First-principles data

CoTa2 (I4/mcm, No. 140), (1 0 0) face, 12.1 Å slab / r²SCAN / specific surface energy 3.17 J/m2
ZnSrO2 (Pna2_1, No. 33), (0 1 0) face, 10.8 Å slab / HISS (remark: doubtful: it includes the strain energy of another functional's geometry) / specific surface energy 0.74 J/m2
MgLaAgIn (F-43m), (110) surface, 5.1 Å film / optB86b-vdW (remark: doubtful: it includes the strain energy of another functional's geometry) / specific surface energy 0.97 J/m2
CuNiSc (I4mm, No. 107), (1 1 0) face, 9.0 Å slab / r²SCAN / specific surface energy 1.36 J/m2